Calculated properties

crystal; symmetry; functional; Vzz at the Li nucleus [×10²¹ V/m²]; ηQ(Li); abs(CQ) for Li [MHz]; highest Li NQR frequency [MHz]; Vzz at the La nucleus [×10²¹ V/m²]; ηQ(La)
La2LiO6Pt; P21/c; r2SCAN; -0.05; 0.75; 0.048; 0.026; -9.30; 0.70